crystal & theory & valence band offset E_v(film) − E_v(substrate) [eV] & conduction band offset E_c(film) − E_c(substrate) [eV] \\
\hline
ZrS3(001) (P21/m)/CuAlO2(11-20) (P63/mmc) heterostructure & r2SCAN+rVV10 with HSE06 band edges & -1.05 & -2.59 \\